alpha-LiBi, uniaxial strain ∥ [100]: +1.6% by MACE-MPA-0 (machine-learned potential) → volume 24.2 A^3/atom
Ge₅Si in P3m1, ε_biax = +2.25% in the (112̄0) plane, all other strains zero by GFN1-xTB (tight binding) → lowest Γ-point phonon frequency excluding acoustic modes (imaginary reported as negative) 51.62 cm-1
In4TeSe2S in P3m1, -3.6% uniaxial strain along [1-100] by PBE+D3(BJ) → volume 29.4 A^3/atom
rutile (titanium(IV) oxide), ε_biax = +2.4% in the (100) plane, all other strains zero by GFN1-xTB (tight binding) → theoretical smallest valence-to-conduction band gap at the same k-point 1.438 eV; vs experiment: unstrained TiO2 (rutile, P42/mnm): smallest direct gap = 3.2 eV
TaMo2CrN4 in P-6m2 by MACE-MPA-0 (machine-learned potential) → Hill shear modulus 158.2 GPa, VRH Young's modulus 415.3 GPa, c11 587.3 GPa, c12 246.9 GPa, c13 247.4 GPa, c33 678.9 GPa
Ta4WTiC6 in C2/m, -2.4% biaxial strain in the (100) plane by r2SCAN → volume 10.5 A^3/atom
Sr₂PbSnO₆ in C2/m by MACE-MPA-0 (machine-learned potential) → volume 14.6 A^3/atom
ordered Sn₀.₅Ge₀.₅S₀.₅Se₀.₅ in Pm, -1% (001) biaxial strain by PBEsol → electron effective mass m* 0.22 m_0
Sr₂HfSnO₆ in P4/mmm by PBEsol → E_f -2.91 eV per atom
Zn₃SSeTe in P3m1 by rev-vdW-DF2 (remark: doubtful: it includes the strain energy of another functional's geometry) → E_f -0.61 eV per atom
Ba₂AsNbO₆ in P4/mmm by PBEsol → E_f -2.56 eV per atom
gallium monoselenide, 2D sheet, uniaxial ε = +1% along the shortest lattice translation by PBEsol → E_vac − E_VBM 5.86 eV